Computed values

Formula; System; Functional; Remark; Work function [eV]; lab value
fcc Co; (110) surface plane, film thickness 12.2 Å; PBEsol; doubtful; 4.7; Co (fcc, Fm-3m): work function = 5 eV